{"compound": "Li2Cu2NCl", "space_group": "No. 71", "system": "+1.5% isotropic strain within the (010) plane", "method": "PBE", "remark": "doubtful", "mean electron mass [m_e]": 0.66}
{"compound": "ScCr4P2", "space_group": "No. 136", "method": "PBE", "largest spin moment on one atom [μB]": 0.000}
{"compound": "W3Ag", "space_group": "No. 65", "method": "r²SCAN+rVV10", "volume [Å³/atom]": 15.9}
{"compound": "Rb2TeCl3I3", "space_group": "R3m", "method": "r2SCAN", "mean electron mass [m_e]": 0.46}
{"compound": "Ni2Ge3", "space_group": "No. 164", "method": "PBE", "volume [Å³/atom]": 15.2}
{"compound": "cubic zirconium oxide sulfide", "method": "MACE-MPA-0 (machine-learned potential)", "longitudinal speed of sound in a polycrystal [km/s]": 6.519, "transverse speed of sound in a polycrystal [km/s]": 3.243, "elastic Debye temperature [K]": 433.1}
{"compound": "In2SbAlN4", "space_group": "No. 82", "method": "r2SCAN", "remark": "doubtful: the gap is so narrow that the bands may be inverted", "hole mass (harmonic mean over directions) [m_e]": 1.755}
{"compound": "Fe4Pd", "space_group": "No. 69", "method": "MACE-MPA-0 (machine-learned potential)", "lowest optical phonon at the zone centre (negative if imaginary) [cm⁻¹]": 19.79}